Simulation summary

According to HSE06, GaIn<sub>3</sub>N<sub>2</sub>Sb<sub>2</sub> (No. 6) has a calculated band gap of 0.00 eV. According to PBEsol, Ag2SiS3 (P21/c) has a calculated band gap of 1.32 eV.